Simulation summary

With CHGNet 0.3.0 (machine-learned potential), we obtain for ZrWMo4N6 in No. 156 (+3% strain applied along the [1-100] axis) an energy difference ΔE with respect to the unstrained lattice of 2.953 meV per atom and a stress along the uniaxial loading direction (positive for tension) of 3.343 GPa.
With PBEsol, we obtain for a two-dimensional crystal of BiSbTe3 (biaxial strain ε∥ = +3%) an energy difference ΔE with respect to the unstrained lattice of 12.03 meV per atom and an average in-plane stress (tensile positive) of 2.004 N/m.
With PBEsol, we obtain for B6N5P in Cm (+1% biaxial strain in the (010) plane) an energy difference ΔE with respect to the unstrained lattice of 3.311 meV per atom and a ⟨σ∥⟩ (tension positive) of 8.056 GPa.
Calculations on HfZrO4 in No. 115 (+0.8% strain applied along the [110] axis) with PET-OMat-S+D3(BJ) (machine-learned potential) yield an energy difference ΔE with respect to the unstrained lattice of 0.930 meV per atom and a stress along the uniaxial loading direction (positive for tension) of 3.366 GPa.
Calculations on Al2NP in No. 160 (biaxial ε∥ = -3%, (0001) plane) with MACE-MPA-0 (machine-learned potential) yield an energy difference ΔE with respect to the unstrained lattice of 17.77 meV per atom and a ⟨σ∥⟩ (tension positive) of -6.218 GPa.
With PBEsol, we obtain for AgCuS in P4/nmm (+3.6% biaxial strain in the (100) plane) an energy difference ΔE with respect to the unstrained lattice of 12.96 meV per atom and a ⟨σ∥⟩ (tension positive) of 3.591 GPa.
Calculations on ScIn4GaN6 in C2/m (-1.6% biaxial strain in the (001) plane) with MACE-MPA-0 (machine-learned potential) yield an energy difference ΔE with respect to the unstrained lattice of 5.724 meV per atom and a ⟨σ∥⟩ (tension positive) of -4.766 GPa.
With PBEsol, we obtain for a two-dimensional crystal of W2MoS6 (uniaxially strained in-plane by +2.4%, normal to a shortest lattice vector, remaining dimensions unchanged) an energy difference ΔE with respect to the unstrained lattice of 6.868 meV per atom and a uniaxial membrane stress (negative in compression) of 3.331 N/m.
With rigid-ion Morse (force field), we obtain for Mg2ZnO3 in No. 164 (biaxial ε∥ = +2%, (0001) plane) an energy difference ΔE with respect to the unstrained lattice of 8.006 meV per atom and a ⟨σ∥⟩ (tension positive) of 6.625 GPa.
With PET-MAD-S 1.6 (machine-learned potential), we obtain for YSc2InN4 in No. 160 (biaxial ε∥ = -0.75%, (0001) plane) an energy difference ΔE with respect to the unstrained lattice of 1.756 meV per atom and a ⟨σ∥⟩ (tension positive) of -3.120 GPa.
With PET-OMAD-S (machine-learned potential), we obtain for In3Sb in No. 25 (biaxial ε∥ = -3.6%, (100) plane) (remark: doubtful: it relaxed to a cell whose proportions differ from the given one's by over 8%) an energy difference ΔE with respect to the unstrained lattice of 8.426 meV per atom and a ⟨σ∥⟩ (tension positive) of -1.228 GPa.
Calculations on 2H-ZnSe (biaxial ε∥ = +1%, (0001) plane) with PBE yield an energy difference ΔE with respect to the unstrained lattice of 1.358 meV per atom and a ⟨σ∥⟩ (tension positive) of 1.152 GPa.
Calculations on Cu2InGaSe4 in I-4 (+1.5% biaxial strain in the (110) plane, other dimensions held) with PET-OMAD-S+D3(BJ) (machine-learned potential) yield an energy difference ΔE with respect to the unstrained lattice of 4.805 meV per atom and a ⟨σ∥⟩ (tension positive) of 2.235 GPa.
With LDA, we obtain for Mg4SeTe3 in No. 156 (biaxial ε∥ = -1%, (0001) plane) an energy difference ΔE with respect to the unstrained lattice of 1.282 meV per atom and a ⟨σ∥⟩ (tension positive) of -0.655 GPa.
Calculations on a two-dimensional crystal of VReS4 (uniaxially strained by +1.5% along a shortest lattice vector) with optB88-vdW yield an energy difference ΔE with respect to the unstrained lattice of 2.469 meV per atom and a uniaxial membrane stress (negative in compression) of 1.826 N/m.
With PET-OMat-S+D3(BJ) (machine-learned potential), we obtain for InGaP2 in No. 156 (+1.6% strain applied along the [0001] axis) an energy difference ΔE with respect to the unstrained lattice of 2.524 meV per atom and a stress along the uniaxial loading direction (positive for tension) of 2.170 GPa.
Calculations on Zn2InAlO5 in No. 194 (+2% biaxial strain in (0001), no Poisson relaxation) with PBEsol yield an energy difference ΔE with respect to the unstrained lattice of 10.11 meV per atom and a ⟨σ∥⟩ (tension positive) of 6.792 GPa.
Calculations on MgZnSe2 in No. 8 (+2.4% strain applied along the [001] axis) with PET-OMat-S (machine-learned potential) yield an energy difference ΔE with respect to the unstrained lattice of 2.515 meV per atom and a stress along the uniaxial loading direction (positive for tension) of 1.345 GPa.
Calculations on a sheet of PtSSe (+3% biaxial strain in its plane) with r2SCAN yield an energy difference ΔE with respect to the unstrained lattice of 22.77 meV per atom and an average in-plane stress (tensile positive) of 3.091 N/m.
Calculations on vacancy-ordered double perovskite Cs2HfI6 (+3% biaxial strain in (110), no Poisson relaxation) with PET-OMAD-S (machine-learned potential) yield an energy difference ΔE with respect to the unstrained lattice of 5.119 meV per atom and a ⟨σ∥⟩ (tension positive) of 0.575 GPa.
With GFN1-xTB (tight binding), we obtain for a two-dimensional crystal of C (biaxial strain ε∥ = +1%) an energy difference ΔE with respect to the unstrained lattice of 7.631 meV per atom and an average in-plane stress (tensile positive) of 4.565 N/m.
With PET-OMat-S (machine-learned potential), we obtain for Ni2H in No. 166 (uniaxial ε_[0001] = +1%, ε⊥ = 0) an energy difference ΔE with respect to the unstrained lattice of 0.724 meV per atom and a stress along the uniaxial loading direction (positive for tension) of 2.956 GPa.
Calculations on Nb2AsP in No. 44 ([100]–[010] shear strain: +3.6%) with PET-OMAD-S (machine-learned potential) yield an energy difference ΔE with respect to the unstrained lattice of 10.35 meV per atom and a stress in shear of 5.657 GPa.
Calculations on rock-salt ZnO in Fm-3m (-1% biaxial strain in the (001) plane) with PBE yield an energy difference ΔE with respect to the unstrained lattice of 1.774 meV per atom and a ⟨σ∥⟩ (tension positive) of -2.825 GPa.